DFT results

formula, space group, system, method, remark, result
rhombohedral GeAs₂Te₄, R3m, -, HSE06, -, calculated band gap 0.05 eV
tetragonal Al₂BeS₄, I4̄2m, -, r²SCAN, -, magnetization M 0.00 μB per atom
K3Nb2W2O12, P-4m2, -, PBE, -, shear modulus 97 GPa; Young's modulus of elasticity 240 GPa
triclinic NbHf₂InO₈, P1, compare: mixture, LDA against the same mixture, -, LDA energy relative to the mixture of competing phases 25 meV/atom
tetragonal Al₃Zr₅, I4/mmm, -, r²SCAN, -, volume per atom 20.1 A^3/atom
monoclinic Cd₃Lu₄O₉, C2/m, -, r²SCAN, -, magnetization M 0.00 μB per atom
orthorhombic RePa, Cmcm, -, r²SCAN, -, magnetization M 0.00 μB per atom
tetragonal Pb₅Mg, P4/mmm, spin-paired calculation, r²SCAN, -, volume per atom 29.4 A^3/atom
trigonal GaNi₅Ca₂, P3̄m1, -, r2SCAN+rVV10, -, volume per atom 16.9 A^3/atom
monoclinic BiTlP₂S₆, P2₁, -, r²SCAN, -, exothermicity of the O₂ uptake reaction 5.70 eV per molecule; first-step gravimetric O₂ capacity 2.2 %
TmScTeS2, Pmmn, -, r²SCAN, -, formation enthalpy -2.03 eV/atom
NaLi3MnH6, R-3m, -, r²SCAN, the magnetic order is undecided, magnetization M 0.09 μB per atom